| formula | symmetry | system | method | remark | result |
|---|---|---|---|---|---|
| cubic germanium | Fd3̄m | silver replacing germanium at the Shockley partial of 30° character, Burgers vector 1/6⟨112⟩, line along ⟨110⟩, glide plane (111), core structure: glide set, with its core atoms paired along the line, one defect per 16.1 Å of line | DFT-r2SCAN | - | distance from Ag to its nearest atom (at the core, charge -1) 2.49 Å; Löwdin charge of Ag (at the core, charge -1) 0.73 e; distance of its best site from the core's centre (charge -1) 2.1 Å; excess Voronoi volume of its best site in the clean core (charge -1) 8.5 % |
| added Ag atom in a-SiCN:H (H content 39 at.%) | - | charge state +1, averaged over the lowest-energy site in each cell | DFT-r2SCAN | this method missed its lab check; the glass is a bond-switching model | distance from Ag to its nearest atom 2.25 Å |
| interstitially incorporated Ag in amorphous AlN | - | charge state +1, averaged over the lowest-energy site in each cell | DFT-r2SCAN | this method missed its lab check; a learned potential made the glass | distance from Ag to its nearest atom 2.22 Å |